First-principles data

At the HSE06 on r2SCAN+rVV10 geometries level, layered hexagonal ZnO doped with 16.7 cat% Mg, held flat (epitaxially strained to the (0001) plane of the wurtzite phase at +2% biaxial strain, single Zn₄₀Mg₈O₄₈ SQS) (remark: not checked against measurements) shows a total energy difference with respect to the wurtzite-phase film of 163.9 meV per formula unit.
According to r2SCAN meta-GGA, layered hexagonal Al₀.₆₇Sc₀.₃₃N doped with 16.7 cat% B, held flat (epitaxially strained to the (0001) plane of the wurtzite phase at 0% biaxial strain, single Al₂₄Sc₁₆B₈N₄₈ SQS) (remark: not checked against measurements) has a total energy difference with respect to the wurtzite-phase film of 208.5 meV per formula unit.
At the DFT-LDA level, layered hexagonal GaN doped with 25 cat% Sc, held flat (epitaxially strained to the (0001) plane of the wurtzite phase at -2% biaxial strain, single Ga₃₆Sc₁₂N₄₈ SQS) (remark: not checked against measurements) shows a total energy difference with respect to the wurtzite-phase film of 505.4 meV per formula unit.
At the DFT-LDA level, layered hexagonal phase of AlN containing zinc at 8.33% and silicon at 8.33% of the cation sites, constrained to stay flat (epitaxially strained to the (0001) plane of the wurtzite phase at -1% biaxial strain, single Al₄₀Zn₄Si₄N₄₈ SQS) (remark: not checked against measurements) shows a total energy difference with respect to the wurtzite-phase film of 503.3 meV per formula unit.
According to r2SCAN+rVV10, layered hexagonal AlN with buckling suppressed by constraint (εxx = εyy = -2% referred to the wurtzite phase's (0001) plane) (remark: not checked against measurements) has a total energy difference with respect to the wurtzite-phase film of 609.6 meV per formula unit.
According to DFT-LDA, layered hexagonal (held flat) AlN with Gd on 8.33% of the cation sites (clamped to the wurtzite phase's (0001) plane at -2% biaxial strain, one quasi-random Al44Gd4N48 cell) (remark: not checked against measurements) has a total energy difference with respect to the wurtzite-phase film of 558.3 meV per formula unit.
According to HSE06 on r2SCAN+rVV10 geometries, layered hexagonal GaN with buckling suppressed by constraint (εxx = εyy = -1% referred to the wurtzite phase's (0001) plane) (remark: not checked against measurements) has a total energy difference with respect to the wurtzite-phase film of 636.0 meV per formula unit.
According to HSE06 on r2SCAN+rVV10 geometries, layered hexagonal (held flat) AlN with La on 8.33% of the cation sites (clamped to the wurtzite phase's (0001) plane at 0% biaxial strain, one quasi-random Al44La4N48 cell) (remark: not checked against measurements) has a total energy difference with respect to the wurtzite-phase film of 439.6 meV per formula unit.
According to r2SCAN meta-GGA, layered hexagonal AlN doped with 8.33 cat% In, held flat (epitaxially strained to the (0001) plane of the wurtzite phase at -1% biaxial strain, single Al₄₄In₄N₄₈ SQS) (remark: not checked against measurements) has a total energy difference with respect to the wurtzite-phase film of 555.5 meV per formula unit.
According to HSE06 on r2SCAN+rVV10 geometries, layered hexagonal AlN doped with 33.3 cat% Sc, held flat (epitaxially strained to the (0001) plane of the wurtzite phase at -1% biaxial strain, single Al₃₂Sc₁₆N₄₈ SQS) (remark: not checked against measurements) has a total energy difference with respect to the wurtzite-phase film of 296.8 meV per formula unit.
At the DFT-LDA level, layered hexagonal Al₀.₆₇Sc₀.₃₃N doped with 8.33 cat% La, held flat (epitaxially strained to the (0001) plane of the wurtzite phase at +3% biaxial strain, single Al₂₈Sc₁₆La₄N₄₈ SQS) (remark: not checked against measurements) shows a total energy difference with respect to the wurtzite-phase film of 110.6 meV per formula unit.
At the r2SCAN meta-GGA level, layered hexagonal GaN doped with 16.7 cat% Gd, held flat (epitaxially strained to the (0001) plane of the wurtzite phase at -1% biaxial strain, single Ga₄₀Gd₈N₄₈ SQS) (remark: not checked against measurements) shows a total energy difference with respect to the wurtzite-phase film of 485.7 meV per formula unit.
According to r2SCAN meta-GGA, layered hexagonal (held flat) Al0.67Sc0.33N with Ga on 8.33% of the cation sites (clamped to the wurtzite phase's (0001) plane at -3% biaxial strain, one quasi-random Al28Sc16Ga4N48 cell) (remark: not checked against measurements) has a total energy difference with respect to the wurtzite-phase film of 485.9 meV per formula unit.
At the r2SCAN+rVV10 level, layered hexagonal (held flat) Al0.67Sc0.33N with La on 16.7% of the cation sites (clamped to the wurtzite phase's (0001) plane at -1% biaxial strain, one quasi-random Al24Sc16La8N48 cell) (remark: not checked against measurements) shows a total energy difference with respect to the wurtzite-phase film of 293.9 meV per formula unit.
At the DFT (PBEsol) level, layered hexagonal GaN doped with 16.7 cat% B, held flat (epitaxially strained to the (0001) plane of the wurtzite phase at 0% biaxial strain, single Ga₄₀B₈N₄₈ SQS) (remark: not checked against measurements) shows a total energy difference with respect to the wurtzite-phase film of 409.4 meV per formula unit.
According to HSE06 on r2SCAN+rVV10 geometries, layered hexagonal (held flat) GaN with In on 33.3% of the cation sites (clamped to the wurtzite phase's (0001) plane at -3% biaxial strain, one quasi-random Ga32In16N48 cell) (remark: not checked against measurements) has a total energy difference with respect to the wurtzite-phase film of 602.6 meV per formula unit.
According to r2SCAN meta-GGA, layered hexagonal (held flat) AlN with Gd on 33.3% of the cation sites (clamped to the wurtzite phase's (0001) plane at +3% biaxial strain, one quasi-random Al32Gd16N48 cell) (remark: not checked against measurements) has a total energy difference with respect to the wurtzite-phase film of 238.5 meV per formula unit.
At the DFT (PBEsol) level, layered hexagonal Al₀.₇₅Sc₀.₂₅N doped with 8.33 cat% Ga, held flat (epitaxially strained to the (0001) plane of the wurtzite phase at -3% biaxial strain, single Al₃₂Sc₁₂Ga₄N₄₈ SQS) (remark: not checked against measurements) shows a total energy difference with respect to the wurtzite-phase film of 509.6 meV per formula unit.
According to r2SCAN+rVV10, layered hexagonal GaN doped with 4.17 cat% B, held flat (epitaxially strained to the (0001) plane of the wurtzite phase at -2% biaxial strain, single Ga₄₆B₂N₄₈ SQS) (remark: not checked against measurements) has a total energy difference with respect to the wurtzite-phase film of 629.4 meV per formula unit.
According to HSE06 on r2SCAN+rVV10 geometries, layered hexagonal GaN doped with 8.33 cat% Sc, held flat (epitaxially strained to the (0001) plane of the wurtzite phase at -3% biaxial strain, single Ga₄₄Sc₄N₄₈ SQS) (remark: not checked against measurements) has a total energy difference with respect to the wurtzite-phase film of 630.3 meV per formula unit.
According to DFT-LDA, layered hexagonal Al₀.₇₅Sc₀.₂₅N doped with 8.33 cat% B, held flat (epitaxially strained to the (0001) plane of the wurtzite phase at -3% biaxial strain, single Al₃₂Sc₁₂B₄N₄₈ SQS) (remark: not checked against measurements) has a total energy difference with respect to the wurtzite-phase film of 319.1 meV per formula unit.
At the r2SCAN+rVV10 level, layered hexagonal AlN doped with 41.7 cat% Sc, held flat (epitaxially strained to the (0001) plane of the wurtzite phase at -2% biaxial strain, single Al₂₈Sc₂₀N₄₈ SQS) (remark: not checked against measurements) shows a total energy difference with respect to the wurtzite-phase film of 311.5 meV per formula unit.
At the r2SCAN meta-GGA level, layered hexagonal (held flat) Al0.67Sc0.33N with Ga on 16.7% of the cation sites (clamped to the wurtzite phase's (0001) plane at +1% biaxial strain, one quasi-random Al24Sc16Ga8N48 cell) (remark: not checked against measurements) shows a total energy difference with respect to the wurtzite-phase film of 217.1 meV per formula unit.
According to r2SCAN+rVV10, layered hexagonal AlN doped with 16.7 cat% B, held flat (epitaxially strained to the (0001) plane of the wurtzite phase at -3% biaxial strain, single Al₄₀B₈N₄₈ SQS) (remark: not checked against measurements) has a total energy difference with respect to the wurtzite-phase film of 472.4 meV per formula unit.